Computed values

Formula  Space group  Method  Enthalpy of mixing ΔH_mix from the P31m end members In₂GaAl₃N₆ and In₂GaSc₃N₆ [meV atom⁻¹]  Harmonic mean of the directional hole effective masses [mₑ]
monoclinic In₂GaScAl₂N₆  Cm  PBE  -8.450  0.606